Simulation summary

Q: What does rev-vdW-DF2 on r²SCAN+rVV10 geometries give for the reaction Si-C + HBr → Si-Br + H-C of one molecule with one Si-C bond in Si₃₂C₁₆O₄₈H₃₂ supercell representing OSG (SiCOH) with one CH₂ bridge per three oxygen bridges (scission of a representative 1.85 Å bond, with 2 O and 2 C around the attacked silicon and 2 H and 2 Si around the leaving carbon, whose other bonds lie 110°, 110° and 111° from it) (remark: not checked against measurements; the glass is a bond-switching model)?
A: The relative energy ΔE of the reactant complex (free gas + empty glass = 0) is -0.52 eV.

Task: estimate the PBE0-D3(BJ) on r²SCAN+rVV10 geometries result for the reaction Se-Se + CH3OH → Se-OCH3 + H-Se of one molecule with one Se-Se bond in GeSe₂ glass (at one typical 2.35 Å bond, attacked Se bonded to 1 Se and 1 Ge, leaving Se bonded to 1 Se and 1 Ge at 100° to the bond) (remark: not checked against measurements; a learned potential made the glass).
Answer: relative energy ΔE of the reactant complex (free gas + empty glass = 0) -0.48 eV